Within r2SCAN, InAs (F-43m) with Mg on 3.12% of the In sites (5.6×10²⁰ cm⁻³) (periodic array of neutral dopants, at the undoped r2SCAN+rVV10 lattice, no spin-orbit coupling) (remark: not checked against measurements) is found to have a VBM position above EF of 0.175 eV and an E_CBM − EF of 0.378 eV. InAs (space group F-43m) doped with 5.6×10²⁰ cm⁻³ Be occupying 3.12% of the In sublattice (periodic impurity array (q = 0), undoped r2SCAN+rVV10 latt. params., w/o SOC) was studied in TASK on r2SCAN geometries (remark: not checked against measurements), where its hole Fermi energy (Ev − EF) with the acceptors replaced by host atoms and their holes compensated by jellium equals 0.187 eV.